Simulation summary

## Cd1 Hg2 Te5 Zn2 (C2), (100) facet, t$_{film}$ = 20.0 Å
DFT (PBEsol) results
surface energy per unit area: 0.46 J/m^2

## Ti4Ru (R-3m)
PET-OMat-S (machine-learned potential) results
remark: without LO-TO splitting
ω$_{max}$(Γ): 257 cm⁻¹

## Au1 B1 Ba2 Pd6 (R$\bar{3}$m), neutral B-site vacancy (V$_{\mathrm{B}}$), 40-site supercell, all Δμ = 0 relative to the elemental phases
r2SCAN+rVV10+SOC results
remark: doubtful: it includes the strain energy of another functional's geometry
E$_f$: 1.75 eV

## As4 Bi1 La5 (R$\bar{3}$m), (11$\bar{2}$0) facet, t$_{film}$ = 6.5 Å
DFT (PBEsol) results
workfunction: 3.40 eV

## Ge1 Mo6 Nb6 Pb2 Si1 (R3)
r2SCAN+SOC results
theoretical bandgap: 0.00 eV

## F7 Sr1 Ta1 (P2$_1$/m), (010) facet, t$_{film}$ = 14.4 Å
r2SCAN meta-GGA results
ionization potential: 9.64 eV

## Ge1 O8 Sc1 Si1 Ta1 (I$\bar{4}$m2)
DFT (PBEsol) results
density ρ: 5.822 g/cc
average distance from each atom to its closest neighbor: 1.752 Å
cell parameter a: 6.551 Å
length of lattice vector c: 6.043 Å
mean Si–neighbor distance (4 nearest neighbors): 1.639 Å

## Al1 O6 Sc2 V1 (R3), substitutional N impurity at the O site (N$_{\mathrm{O}}$) (site 2 of 2), doped with 4.17% nitrogen
r2SCAN meta-GGA results
remark: doubtful
theoretical largest E$_g$ near the Fermi energy: 2.057 eV